Calculated properties

pristine RuAl(110), ordered monolayer of the phosphonic acid C11H25O3P (R-PO(OH)2 → RPO3H* + ½ H2, R = undecyl) by optB88-vdW on rev-vdW-DF2 geometries (remark: this kind of calculation missed its lab check; r2SCAN+rVV10's magnetism here may be an artefact) -> grafting density σ with the lower energy per molecule (tested at 3.19 and 3.99) 3.19 molecules/nm²
2H-WSe2, defect pair of a chlorine dopant on a selenium site and the hydrogen interstitial, 2H polytype, at the measured lattice, charge 0, Cs symmetry, local vibrational mode: the highest of 3, mainly a stretch of W-H by HSE06 hybrid DFT -> harmonic frequency 2394 cm-1
Si2 W1 (I4/mmm, tetragonal), C11b phase, (001) equibiaxial tensile strain, relaxed along the plane normal by r2SCAN meta-GGA (remark: past the first instability in r2SCAN) -> stiffness of the softest long-wavelength acoustic mode at 12% biaxial strain 70.3 GPa
aqueous cleavage of the In-O bond of In(OH)2(H2O)-OZn(OH)(H2O)2 (a cluster model of an oxide of In, Ga, Zn or Sn, such as IGZO or ITO) by H2O2 (keeping its O-O bond), with 3 extra explicit water molecules and 1 M etchant, route where the new group first attaches to the metal by LC-ωPBE-D3(BJ)/SMD//B3LYP-D4 (remark: this method missed its lab check; the metal has fewer neighbors than in many solids, so may react far more easily than its film; the metal may hold too few waters; ωB97M-V's barriers on metals are below measured ones; forms with a further bridge, which can be much lower, were left out) -> lg(k/s⁻¹) per bond from Eyring theory at 25 °C and c(etchant) = 1 mol/L 6.3
amorphous Ga-Zn-O with Ga:Zn = 2:1, Zn atom (bonded to 4 O; to 5 O without the defect; 2.33 Å from the defect) at an O vacancy (charge 0; the missing O was bonded to 2 Ga and 2 Zn; nearest metals Zn at 2.1 Å, Ga at 2.2 Å, Ga at 2.2 Å, Zn at 2.3 Å and Ga at 3.5 Å) by r2SCAN meta-GGA (remark: not checked against measurements; a learned potential made the glass; with the core hole its sign may differ) -> initial-state Zn 1s core-level shift (CLS) from the mean Zn binding energy in the defect-free film 0.44 eV, initial-state ΔBE(Zn 1s) vs. the same atom without the defect 0.32 eV
amorphous oxide with a metal composition of In:Ga:Zn = 4:1:1, Zn atom (bonded to 4 O; 2.46 Å from the defect) at an O vacancy holding two H (charge +2; as one H on metal and a hydroxyl; the missing O was bonded to 3 In and 1 Zn; nearest metals In at 2.1 Å, In at 2.3 Å, Zn at 2.3 Å, In at 2.6 Å and Ga at 3.3 Å) by r2SCAN meta-GGA (remark: not checked against measurements; a learned potential made the glass; without the cell's charged background, about 0.2 eV higher per unit of positive charge; with the core hole its sign may differ) -> initial-state Zn 1s core-level shift (CLS) from the mean Zn binding energy in the defect-free film 0.27 eV, initial-state ΔBE(Zn 1s) vs. the same atom without the defect 0.47 eV
Si2 Ti1 (Cmcm, orthorhombic), manganese diffusion by exchange with a vacancy, substituting for Ti, with an Ti vacancy partner, cell setting a < c < b, rich conditions bounded by the elemental phases or by spontaneous vacancy formation, other compounds neglected by optB86b-vdW on r²SCAN geometries (remark: the same calculation in r2SCAN missed its lab check; an upper bound; diffusion in real samples may be far faster) -> Ti-rich activation energy for diffusion via equilibrium vacancies 7.01 eV, Si-rich activation energy for diffusion via equilibrium vacancies 5.32 eV
Cu (Fm-3m, cubic), Br adatom on the (111) surface, unreconstructed stepped (332) surface, 11.7 Å wide terraces, close-packed B steps with triangular microfacets, Br adsorbed in fcc hollows at the terrace center every 7.6 Å parallel to the step, each bound to 3 terrace Cu by DFT (PBEsol) (remark: converged only to about 0.04 eV) -> ΔΦ relative to the clean surface -0.04 eV